SrLa2P (R-3m) / r2SCAN+rVV10 / absorption cross section per particle volume (C_abs/V) for a small sphere immersed in water, 400 to 700 nm: 25 μm²/μm³ / absorption cross section per particle volume (C_abs/V) for a small sphere immersed in water, 700 to 1350 nm: 10 μm²/μm³
Ba3AgO (C2/m) / r2SCAN+rVV10 / absorption cross section per particle volume (C_abs/V) for a small sphere immersed in water, 400 to 700 nm: 40 μm²/μm³ / absorption cross section per particle volume (C_abs/V) for a small sphere immersed in water, 700 to 1350 nm: 13 μm²/μm³
half-Heusler ScPtBi / r2SCAN / absorption cross section per particle volume (C_abs/V) for a small sphere immersed in water, 400 to 700 nm: 9.1 μm²/μm³ / absorption cross section per particle volume (C_abs/V) for a small sphere immersed in water, 700 to 1350 nm: 2.3 μm²/μm³
Nb3NiSi3 (C2/m) / r2SCAN / absorption cross section per particle volume (C_abs/V) for a small sphere immersed in water, 400 to 700 nm: 13 μm²/μm³ / absorption cross section per particle volume (C_abs/V) for a small sphere immersed in water, 700 to 1350 nm: 5.0 μm²/μm³